Calculated properties

a (110)-oriented cubic caesium hexafluoroaluminate surface (slab thickness = 6.5 Å) was studied in GGA-PBEsol, where its surface energy per unit area equals 0.21 J/m^2.
Within revPBE+D3(BJ), a (010)-oriented In4AlP3Sb2 surface (Cm) (slab thickness = 8.5 Å) is found to have a computed lowest direct bandgap of 1.189 eV.
Within GGA-PBEsol, a sulfur atom occupying a nitrogen lattice site (S_N) (next to 1 Hf and 5 Ti) in ordered Hf0.4Ti0.6N (I4/mmm) (1 in every 25 substituted) is found to have a DOS near EF (about ±0.4 eV) of 0.386 states/eV per atom.
a (110)-oriented ordered Sn0.5Si0.5O2 surface (C222_1) (slab thickness = 5.1 Å) was studied in GGA-PBEsol, where its surface energy per unit area equals 0.38 J/m^2.